First-principles data

Compound & Case & Theory & Remark & Result \\
\hline
NbOI$_{2}$-type monolayer of TaOFCl (F above, Cl below) & with the ferroelectric distortion removed, cell fully relaxed & r2SCAN+rVV10 & not checked against measurements; it has no polar well & relative energy vs. the polar state 0.0 meV per 8-atom cell \\
an NbOI2-type monolayer of NbOFCl (Cl and F on alternate bridges, with the metals paired across Cl) & in a form with the cell's two metals shifted opposite ways, on the polar form's lattice & r²SCAN & not checked against measurements & relative energy vs. the polar state -5.97 meV per 8-atom cell \\
NbOI$_{2}$ monolayer (NbOI$_{2}$ structure type) & +1% biaxial strain, the two metals of the cell moved opposite ways, lattice of the polar form & PBEsol & not checked against measurements & relative energy vs. the polar state 2.29 meV per 8-atom cell \\
monolayer ZrOI2 in the NbOI2 structure & undistorted form, cell fixed to the polar phase & r2SCAN+rVV10 & not checked against measurements; it has no polar well & relative energy vs. the polar state 0.0 meV per 8-atom cell \\
single-layer HfOCl$_{2}$ with the NbOI$_{2}$-type structure & lowest form kept from a search in a 1×1 cell, on the polar form's lattice, space group Pmma & r2SCAN+rVV10 & not checked against measurements; it has no polar well; only roughly relaxed, and may have returned to the polar or another known form & relative energy vs. the polar state -26.00 meV per 8-atom cell; magnitude of the electrostatic potential drop across it 0.00 V; out-of-plane distance Δz between the two surface atomic planes 3.47 Å \\
single-layer TaOF$_{2}$ with the NbOI$_{2}$-type structure & with the ferroelectric distortion removed, cell fully relaxed & LDA & not checked against measurements; rough, as the gap is nearly or fully closed; it has no polar well & relative energy vs. the polar state 0.0 meV per 8-atom cell \\
single-layer TiOBr$_{2}$ with the NbOI$_{2}$-type structure & lowest form kept from a search in a 1×2 cell, on the polar form's lattice, space group Pmma & r2SCAN+rVV10 & not checked against measurements; only roughly relaxed, and may have returned to the polar or another known form & relative energy vs. the polar state 0.0 meV per 8-atom cell; magnitude of the electrostatic potential drop across it 0.00 V; out-of-plane distance Δz between the two surface atomic planes 3.64 Å \\